Simulation summary

Pd diffusion by exchange with a vacancy in WSi2 in I4/mmm (on Si's site, paired with a vacancy of Si) was studied in r²SCAN, where its Bader charge on Pd at the saddle point equals -0.87 e, its m_Pd at the TS equals 0 Bohr magnetons, its saddle-point relaxation volume equals 5.6 Å3, its shortest Pd-Si interatomic distance at the saddle point equals 2.36 Å and its shortest Pd-W interatomic distance at the saddle point equals 2.69 Å.

Within r²SCAN, Pd diffusion by exchange with a vacancy in IrAl in Pm-3m (on Al's site, paired with a vacancy of Al) is found to have a Bader charge of Pd in the lowest-energy configuration of -0.23 e, a local magnetic moment on Pd in the most stable configuration of 0 Bohr magnetons, a relaxation volume in the lowest-energy state of -4.0 Å3, a shortest Pd-Ir distance in the lowest-energy state of 2.67 Å and a shortest Pd-Al distance in the lowest-energy state of 2.91 Å.

Within r2SCAN on r2SCAN+rVV10 geometries, a surface Pd atom (bonded to H and 9 Pd, and to As of the adsorbate; 0.1 Å above the adsorbate-free surface's top heavy atom) beside reacted AsH3 (split into As (on Pd) and 3 × H (on Pd)) on clean Pd(111) surface (coverage 0.95 per nm²) (remark: other products may be lower) is found to have a Bader atomic charge q(Pd) in the electronic ground state of -0.04 e and a Bader charge on Pd in the core-hole state, including the charge of the hole of 0.15 e.

Pd on C's site in MoC in P-6m2 was studied in r²SCAN, where its Bader charge on Pd equals -0.54 e, its magnetic moment on the Pd atom equals 0 Bohr magnetons, its V_rel equals 14.1 Å3, its shortest Pd-Mo interatomic distance equals 2.38 Å and its shortest Pd-C interatomic distance equals 2.80 Å.